Computed values

* L10 titanium aluminide: DFT (LDA) (remark: without LO-TO splitting) highest Γ-point phonon frequency 326 1/cm
* ZnCu2I4 in I-42m: DFT (LDA) (remark: without LO-TO splitting) highest Γ-point phonon frequency 184 1/cm